Calculated properties

* Au₇Cu (space group I4/mmm, no. 139): r2SCAN computed bandgap energy 0.00 eV
* K₂Pd₂CoS₄ (space group Fmmm, no. 69), ↑↓↑↓ spin stacking of (100) planes: HSE06 computed bandgap energy 1.81 eV
* PbRuO3 (space group Pnma), at 2 GPa: r2SCAN computed bandgap energy 0.00 eV
* Rh7In (space group Fm-3m): HSE06 computed bandgap energy 0.00 eV
* Fe₇Ni (space group I4/mmm, no. 139): HSE06 computed bandgap energy 0.00 eV
* C₁₄H₂₄Sn₂ (space group C2/m, no. 12), in the C₁₄H₂₄Ge₂ lattice: r2SCAN+D3(BJ) computed bandgap energy 4.66 eV
* AuTlI4 (space group C2/m), at 1 GPa: HSEsol computed bandgap energy 0.82 eV
* Co2AlInO8 (space group P-1), spins ferromagnetic: r2SCAN computed bandgap energy 0.00 eV